Computed values

According to HSE06, interstitial Ag in 4H-SiC (P63mc) (net spin 1 μB at charge 0 and 0 μB at charge -1, in a metastable form at charge -1) (remark: one charge is never the lowest (negative U); such values missed their lab check) has an emission FWHM at 0 K for hole capture in charge state -1 of 0.38 eV. According to r2SCAN, the point defect V_Hf in HfAl (Cmcm, No. 63) has a relaxation volume in a 96-site supercell of -3.8 Å^3.